crystal  system  theory  remark  adsorption energy (negative if bound) [eV]
SiH3(NMe2) adsorbed on α-cristobalite SiO2(101) with 4.9 single silanols per nm²  adsorbed as the whole molecule, 0.61 per square nanometre  rev-vdW-DF2//r²SCAN+rVV10  the same calculation in r2SCAN+rVV10 missed its lab check  -0.71
MoO$_2$Cl$_2$ adsorbed on F-terminated Si(100)-(2×1) with one F per dimer atom  adsorbed as the whole molecule, 0.85 per square nanometre  RPBE-D3//r²SCAN+rVV10  not checked against measurements; a bond of the surface opens  -0.43
AsH$_3$ adsorbate on a bare m-HfO$_2$($\bar{1}$11) slab  adsorbed as the whole molecule, 0.76 per square nanometre  HSE06-D3//r²SCAN+rVV10  not checked against measurements  -0.76